* GaAg$_3$Sr (I4mm): GGA-PBEsol density of states within about 0.2 eV of the Fermi level 0.469 states/eV per atom
* Y3Ni2AuIn3 (P-62m), (10-10) surface, 13.0 Å film: GGA-PBEsol (remark: doubtful) density of states within about 0.2 eV of the Fermi level 0.796 states/eV per atom
* CrCo5Al4 (P4/mmm): r2SCAN meta-GGA density of states within about 0.2 eV of the Fermi level 0.387 states/eV per atom, spin polarisation near the Fermi level 62.92 %, largest spin moment on one atom 1.637 μB
* PtAg3 (Pm-3m), (311) surface, 3.6 Å film: r2SCAN meta-GGA (remark: doubtful) density of states within about 0.2 eV of the Fermi level 0.356 states/eV per atom
* BiZrHf (100) (Pnma), 11.2 Å thick: HISS+SOC density of states within about 0.2 eV of the Fermi level 0.675 states/eV per atom
* CrB-type SrGe (001), 10.3 Å thick: vdW-DF3-opt2 density of states within about 0.2 eV of the Fermi level 0.418 states/eV per atom
* AlHf$_2$ (100) (I4/mcm), 16.9 Å thick: r2SCAN meta-GGA density of states within about 0.2 eV of the Fermi level 0.829 states/eV per atom
* beta-Nb$_2$C (10$\bar{1}$0), 6.2 Å thick: r2SCAN+SOC density of states within about 0.2 eV of the Fermi level 0.498 states/eV per atom
* ZnCa (11$\bar{2}$0) (R$\bar{3}$m), 10.9 Å thick: GGA-PBEsol density of states within about 0.2 eV of the Fermi level 0.955 states/eV per atom
* MoW$_4$Ta$_2$ (010) (Cm), 4.5 Å thick: HSE06 hybrid DFT density of states within about 0.2 eV of the Fermi level 0.787 states/eV per atom
* PdTaTe$_2$ (P2$_1$/c), sheet, 1L nanosheet: LDA (VWN) density of states within about 0.2 eV of the Fermi level 0.513 states/eV per atom
* Ta5W (P4/mmm): WC density of states within about 0.2 eV of the Fermi level 1.114 states/eV per atom